DFT results

Within DFT-r2SCAN, Lu<sub>3</sub>AlO<sub>6</sub> (R-3, rhombohedral) is found to have a F<sub>vib</sub>(50 K) of 65 meV atom⁻¹, a F<sub>vib</sub>(100 K) of 64 meV atom⁻¹, a F<sub>vib</sub>(200 K) of 55 meV atom⁻¹, a F<sub>vib</sub>(298 K) of 39 meV atom⁻¹, a F<sub>vib</sub>(600 K) of -47 meV atom⁻¹ and a F<sub>vib</sub>(1000 K) of -217 meV atom⁻¹.

Li2SrTa2O7 (Cmcm) was studied in DFT-r2SCAN, where its F<sub>vib</sub>(50 K) equals 64 meV atom⁻¹, its F<sub>vib</sub>(100 K) equals 63 meV atom⁻¹, its F<sub>vib</sub>(200 K) equals 54 meV atom⁻¹, its F<sub>vib</sub>(298 K) equals 36 meV atom⁻¹, its F<sub>vib</sub>(600 K) equals -52 meV atom⁻¹ and its F<sub>vib</sub>(1000 K) equals -226 meV atom⁻¹.